DFT results

At the Boltzmann transport at a constant relaxation time (r²SCAN's bands fitted to HSE06's, with spin-orbit coupling) level, In₃GaN₄ in #8 (temperature: 900, bands: hse06, doping: 19) shows a CRTA Seebeck coefficient α at nh = 10¹⁹ cm⁻³ and T = 900 K of 556 μV K⁻¹, a hole conductivity effective mass at 900 K and a carrier concentration of 10¹⁹ cm⁻³ of 1.54 m₀, a complexity factor at 900 K under 10¹⁹ cm⁻³ hole doping of 2.1, a p-type power factor maximised over carrier concentration at 900 K for a 10 fs scattering time of 59.3 μW/(cm K²), a peak thermoelectric power factor (PF) for holes along the most favourable axis at 900 K with a constant relaxation time of 10 fs of 63.1 μW/(cm K²) and a p-type PF_best/PF_worst at 900 K and the optimal doping for the best axis of 1.2.
At the Boltzmann transport at a constant relaxation time (r²SCAN's bands fitted to HSE06's, with spin-orbit coupling) level, stannite Cu₂HgGeTe₄ in #121 (temperature: 900, bands: hse06, doping: 19) shows a CRTA Seebeck coefficient α at nh = 10¹⁹ cm⁻³ and T = 900 K of 54 μV K⁻¹, a hole conductivity effective mass at 900 K and a carrier concentration of 10¹⁹ cm⁻³ of 0.48 m₀, a complexity factor at 900 K under 10¹⁹ cm⁻³ hole doping of 1.7, a p-type power factor maximised over carrier concentration at 900 K for a 10 fs scattering time of 34.3 μW/(cm K²), a peak thermoelectric power factor (PF) for holes along the most favourable axis at 900 K with a constant relaxation time of 10 fs of 34.4 μW/(cm K²) and a p-type PF_best/PF_worst at 900 K and the optimal doping for the best axis of 1.0.
According to Boltzmann transport at a constant relaxation time (r²SCAN's bands fitted to HSE06's, with spin-orbit coupling), La₂ZnO₄ in #62 (temperature: 900, bands: hse06, doping: 19) has a CRTA Seebeck coefficient α at nh = 10¹⁹ cm⁻³ and T = 900 K of 624 μV K⁻¹, a hole conductivity effective mass at 900 K and a carrier concentration of 10¹⁹ cm⁻³ of 7.92 m₀, a complexity factor at 900 K under 10¹⁹ cm⁻³ hole doping of 0.4, a p-type power factor maximised over carrier concentration at 900 K for a 10 fs scattering time of 17.1 μW/(cm K²), a peak thermoelectric power factor (PF) for holes along the most favourable axis at 900 K with a constant relaxation time of 10 fs of 24.6 μW/(cm K²) and a p-type PF_best/PF_worst at 900 K and the optimal doping for the best axis of 2.0.
According to Boltzmann transport at a constant relaxation time (r²SCAN's bands fitted to HSE06's, with spin-orbit coupling), Cd₂ZnTe₃ in #9 (temperature: 900, bands: hse06, doping: 19) has a CRTA Seebeck coefficient α at nh = 10¹⁹ cm⁻³ and T = 900 K of 417 μV K⁻¹, a hole conductivity effective mass at 900 K and a carrier concentration of 10¹⁹ cm⁻³ of 0.58 m₀, a complexity factor at 900 K under 10¹⁹ cm⁻³ hole doping of 1.8, a p-type power factor maximised over carrier concentration at 900 K for a 10 fs scattering time of 29.8 μW/(cm K²), a peak thermoelectric power factor (PF) for holes along the most favourable axis at 900 K with a constant relaxation time of 10 fs of 31.4 μW/(cm K²) and a p-type PF_best/PF_worst at 900 K and the optimal doping for the best axis of 1.1.
According to Boltzmann transport at a constant relaxation time (r²SCAN's bands fitted to HSE06's, with spin-orbit coupling), α-Ag₃VO₄ (temperature: 900, bands: hse06, doping: 19) has a CRTA Seebeck coefficient α at nh = 10¹⁹ cm⁻³ and T = 900 K of 541 μV K⁻¹, a hole conductivity effective mass at 900 K and a carrier concentration of 10¹⁹ cm⁻³ of 1.87 m₀, a complexity factor at 900 K under 10¹⁹ cm⁻³ hole doping of 1.3, a p-type power factor maximised over carrier concentration at 900 K for a 10 fs scattering time of 30.8 μW/(cm K²), a peak thermoelectric power factor (PF) for holes along the most favourable axis at 900 K with a constant relaxation time of 10 fs of 63.1 μW/(cm K²) and a p-type PF_best/PF_worst at 900 K and the optimal doping for the best axis of 5.9.